First-principles data

r²SCAN gives Zn substituting for Ge in Mo4GaGeC2 (space group P-6m2) (1 in 4) a ΔE<sub>sub</sub> of 0.00 eV.
GGA-PBEsol gives a (001)-oriented Mo<sub>6</sub>W<sub>5</sub>Ta surface (space group Immm, no. 71) (13.4 Å thick layer) a vacuum work function of 4.70 eV.
r2SCAN+rVV10+SOC predicts that a (100)-oriented AlHf<sub>2</sub> surface (space group I4/mcm, no. 140) (13.5 Å thick layer) has a vacuum work function of 3.36 eV.
r²SCAN predicts that Pb substituting for La in MgLa2TiO6 (space group P21/c) (1 in 8) has a total spin moment m<sub>s</sub> of the cell of 1 Bohr magnetons and a largest local spin magnetic moment μ<sub>spin</sub> of 0.177 Bohr magnetons.
HSE gives a (010)-oriented Al<sub>2</sub>GaAs<sub>3</sub> surface (space group Pmn2<sub>1</sub>, no. 31) (12.1 Å thick layer) an average nearest-neighbor distance ⟨d<sub>NN</sub>⟩ of 2.438 Å, a slab thickness between the outermost nuclei of 10.48 Å and a minimum atomic pair distance r<sub>min</sub> of 2.421 Å.
HSE predicts that a neutral Pt-site vacancy (V<sub>Pt</sub>) (next to 1 Pt and 4 Sb) in Pt<sub>2</sub>BaSb<sub>2</sub> (space group C2/m, no. 12) (40-atom cell, μ<sub>i</sub> = μ<sub>i</sub>(pure element)) (remark: doubtful: it includes the strain energy of another functional's geometry) has an energy of formation of 0.80 eV.
PET-OMat-S (machine-learned potential) gives Pb2CdSe3 (space group P-3m1) (remark: without LO-TO splitting) a highest phonon wavenumber at q = 0 (without LO–TO splitting) of 148 cm⁻¹.
r²SCAN gives Sn replacing In (Sn<sub>In</sub>) (site 1 of 2) in Ga<sub>2</sub>In<sub>3</sub>P<sub>2</sub>Sb<sub>3</sub> (space group C2, no. 5) (1 out of 9) (remark: doubtful: the k-mesh, or the interpolation on it, may be too coarse) an average of the 4 shortest interatomic distances from the doping site of 2.745 Å.
DFT-LDA gives scandium orthoniobate (space group C2/c, no. 15) (remark: doubtful: it includes the strain energy of another functional's geometry) a formation energy from the elements of -3.37 eV/atom.
MEAM (force field) gives a (0001)-oriented Mg<sub>3</sub>Ca surface (space group P6<sub>3</sub>/mmc, no. 194) (10.6 Å thick layer) a surface energy of 0.57 J/m^2.
evGW0@r2SCAN gives Au substituting for W in SrWO4 (space group C2/c) (1 in 4) (remark: doubtful) a computed width of the largest electronic gap close to E<sub>F</sub> of 1.903 eV.
r²SCAN gives Sc<sub>3</sub>GeS<sub>2</sub> (space group P-3m1, no. 164) a formation energy from the elements of -1.75 eV/atom.
GGA-PBEsol predicts that a (0001)-oriented Ga<sub>2</sub>Mg surface (space group P6<sub>3</sub>/mmc, no. 194) (3.4 Å thick layer) has a surface energy of 1.52 J/m^2.
r2SCAN+SOC gives a (110)-oriented NbTiZr<sub>2</sub>N<sub>4</sub> surface (space group P4mm, no. 99) (4.4 Å thick layer) a vacuum work function of 2.70 eV.
PET-MAD-S 1.6 (machine-learned potential) gives CuPd<sub>3</sub>Pt<sub>2</sub> (space group P4/mmm, no. 123) an isotropic shear modulus μ (Hill approximation) of 53.01 GPa, a VRH Young's modulus of 145.2 GPa, an elastic modulus C<sub>11</sub> of 276.2 GPa, an elastic modulus C<sub>12</sub> of 125.6 GPa, an elastic modulus C<sub>13</sub> of 160.7 GPa and an elastic modulus C<sub>33</sub> of 227.4 GPa.
HSE gives a (010)-oriented Nb<sub>2</sub>Hf<sub>2</sub>CN<sub>2</sub> surface (space group Imm2, no. 44) (11.1 Å thick layer) an average DOS within approximately ±0.2 eV of the Fermi level of 0.269 states/eV per atom.
HISS predicts that a (11-20)-oriented ZnHg<sub>3</sub>Se<sub>2</sub>Te<sub>2</sub> surface (space group R3m, no. 160) (8.8 Å thick layer) has an electron affinity of 4.12 eV.
r²SCAN predicts that a (010)-oriented La<sub>6</sub>CO<sub>5</sub> surface (space group C2/m, no. 12) (10.9 Å thick layer) has an average nearest-neighbor distance ⟨d<sub>NN</sub>⟩ of 2.458 Å, a slab thickness between the outermost nuclei of 9.164 Å and a minimum atomic pair distance r<sub>min</sub> of 2.385 Å.
HSE gives TiYLaO<sub>5</sub> (space group P1, no. 1) an a-axis lattice constant of 5.359 Å, a unit cell dimension b of 6.174 Å and a unit-cell parameter c of 7.536 Å.
HSE predicts that a neutral S vacancy in a sheet of MnS2 (36-atom cell) (remark: doubtful) has a vacuum work function of 6.12 eV.
r²SCAN predicts that Ir substituting for Rh (site 2 of 2) in La8Rh5Ag (space group I-4) (1 in 10) has an average DOS within approximately ±0.4 eV of the Fermi level of 0.602 states/eV per atom.
PET-MAD-S 1.6 (machine-learned potential) predicts that Ca<sub>2</sub>C<sub>2</sub>At (space group C2/c, no. 15) has a B<sub>0</sub> of 34 GPa.
HSE predicts that a (010)-cut slab of Cu<sub>5</sub>Pd<sub>6</sub>Ge (thickness: approx. 13 Å, indexing: ordered cell, substitution: Ni for outermost Cu) has an average DOS within approximately ±0.2 eV of the Fermi level of 0.236 states/eV per atom, a spin polarization around the Fermi energy of 3.45 % and a largest local spin magnetic moment μ<sub>spin</sub> of 1.053 Bohr magnetons.
GGA-PBEsol predicts that Au<sub>2</sub>CuBa<sub>4</sub> (space group C2/m, no. 12) has an aggregate shear-wave velocity V<sub>S</sub> of 1.241 km/s and a Debye temperature from elastic constants of 123.5 K.
r2SCAN+rVV10 gives a neutral O vacancy (site 1 of 2) in Tl2Cr2PbO8 (space group R-3m) (26-atom cell, from the pure elements) an energy of formation of 4.03 eV.
HSE predicts that neutral Mg on the Zr site (Mg<sub>Zr</sub>) (site 5 of 5) in Zr<sub>12</sub>HfMg<sub>3</sub> (space group P4/mmm, no. 123) (32-atom cell, μ<sub>i</sub> = μ<sub>i</sub>(pure element)) (remark: doubtful: it includes the strain energy of another functional's geometry) has an energy of formation of 0.37 eV.
HSE predicts that AlKC<sub>2</sub>O<sub>6</sub> (space group R-3, no. 148) has a formation energy from the elements of -2.02 eV/atom.
r²SCAN gives In substituting for Al (site 1 of 3) in Pd4NiAl5 (space group P4/mmm) (1 in 20) an a-axis lattice constant of 3.009 Å, a unit-cell parameter c of 15.35 Å, an average of the 8 shortest interatomic distances from the doping site of 2.746 Å and a relative change in volume per atom of 1.261 %.
GGA-PBEsol gives a neutral Al vacancy (next to 6 Al, 4 Ni and 4 Pt) in Pt3Ni2CuAl6 (space group Cmmm) (24-atom cell, from the pure elements) an energy of formation of 1.96 eV.
r2SCAN+rVV10 predicts that Lu replacing Cr (Lu<sub>Cr</sub>) in AlB2-type chromium diboride (1 out of 8) has an average DOS within approximately ±0.4 eV of the Fermi level of 0.354 states/eV per atom, a spin polarization around the Fermi energy of 58.07 %, a total spin moment m<sub>s</sub> of the cell of 13.44 Bohr magnetons and a largest local spin magnetic moment μ<sub>spin</sub> of 2.103 Bohr magnetons.
GGA-PBEsol gives neutral Al on the Ag site (Al<sub>Ag</sub>) in Al<sub>3</sub>AgTi<sub>2</sub> (space group P3m1, no. 156) (24-site supercell) an average DOS within approximately ±0.4 eV of the Fermi level of 0.699 states/eV per atom.
HSE predicts that a (10-11)-oriented AgPt<sub>2</sub>Mg<sub>6</sub> surface (space group P-3m1, no. 164) (7.2 Å thick layer) has an average DOS within approximately ±0.2 eV of the Fermi level of 0.357 states/eV per atom.